Crystal, Symmetry, Case, Theory, Remark, Result, measured
LaRhGa4, Cmcm, -, r2SCAN+rVV10, -, formation energy -0.7 eV per atom, -
As2Ba2Zn, Ibam, "bands: hse06, direction: fastest, kelvin: 300, field: 100, length: 50, screening: 0.025", "ensemble Monte Carlo (on r2SCAN's valleys corrected by HSE06, with an input set by hand)", with an input chosen by hand, electron mobility along the field by Monte Carlo 99 cm²/(V s), -
Fe7Ga, I4/mmm, -, r2SCAN+DMFT at 600 K with a fixed double counting, -, resistivity's change with a tenth of the assumed scattering rate 4 %; paramagnet's power factor at 600 K by DMFT 0.1 μW/(cm K²); paramagnet's electronic thermal conductivity at 600 K by DMFT 12.0 W/(m K), -
orthorhombic CaZrO3, Pnma, -, "PBE0, of the electrons alone, at long wavelengths", -, refractive index 1.996; birefringence 0.015, "refractive index 2.05 (orthorhombic perovskite, at 589 nm, least principal value)"
BeCdSe2, Pna2_1, -, r2SCAN+rVV10, -, bulk modulus 66 GPa, -
O4SbY, P-1, -, DD-r2SCANH with spin-orbit coupling, -, computed band gap 5.5 eV, -
Cd3Mg2Se5, Cmc2_1, temperature: 300, r2SCAN+rVV10, -, lattice thermal conductivity along c at 300 K by the Boltzmann equation in r2SCAN 3.66 W/(m K), -
Mg2SeS, P-4m2, -, Boltzmann equation in r2SCAN+rVV10, -, "share of the lattice thermal conductivity that is tunnelling between modes at 300 K by the Boltzmann equation in r2SCAN 0.39 %; ratio of the best direction's lattice thermal conductivity to the worst's at 300 K by the Boltzmann equation in r2SCAN 1.28; lattice thermal conductivity in its worst direction at 300 K by the Boltzmann equation in r2SCAN 16.52 W/(m K); mean width of the phonons, as a share of their frequency, at 300 K by the Boltzmann equation in r2SCAN 0.73 %; mean lattice thermal conductivity in r2SCAN with dispersion forces at 300 K 19.6 W/(m K)", -
β1-trinickel silicide, -, spin-orbit: if heavy, r2SCAN, -, "phonon-limited resistivity at 300 K along the best direction in r2SCAN, with any correction for spin-orbit coupling 36.36 μΩ cm; ratio of the highest to the lowest resistivity by direction in r2SCAN, with any correction for spin-orbit coupling 1.00; phonon-limited resistivity at 77 K by Ziman's formula in r2SCAN, with any correction for spin-orbit coupling 5.07 μΩ cm; rise of the phonon-limited resistivity with temperature at 300 K in r2SCAN, with any correction for spin-orbit coupling 0.375 % per K; Drude lifetime of the electrons at 300 K in r2SCAN, with any correction for spin-orbit coupling 34.7 fs; plasma energy in r2SCAN, with any correction for spin-orbit coupling 1.97 eV", -
marcasite-type ruthenium diphosphide, Pnnm, -, r2SCAN, -, formation energy -0.7 eV per atom, -
Cu2GeLi, Fm-3m, -, r2SCAN, -, width of the clear window above the lowest plasmon 0.09 eV; width of the hyperbolic range of photon energy 0.00 eV; chroma C* 52; lightness L* 59; redness a* 49; yellowness b* -17, -
Cr2Se3 (dichromium triselenide), P-31c, -, r2SCAN, -, shear modulus 42 GPa; Young's modulus 103 GPa, -